DFT results

rock-salt KBr in Fm-3m by PBE+D3 → average electron effective mass 0.39 m₀; vs measured: electron mass = 0.7 m_e (polaron mass, low temperature, cyclotron resonance)
Pb6S3SeTe2 in P3m1 by TASK → theoretical minimum direct band gap 1.722 eV